HSE06 run on diamond cubic Si [Fd-3m], B on Si's site next to interstitial Mn, charge 0, spin 2, about Cs symmetry, nucleus: Si with 4 Si at 2.35 to 2.46 Å and 1 Mn at 2.46 Å, 2.46 Å from the atom with the most spin, mean of 2 alike finished: integrated spin magnetization in the atom's Voronoi volume = 0.057 electrons, Ns↑ − Ns↓ in the atom's PAW sphere = -0.002 electrons, p contribution to the site's PAW-sphere spin magnetisation = 0.019 electrons, d-orbital spin population in the atom's PAW sphere = 0.002 electrons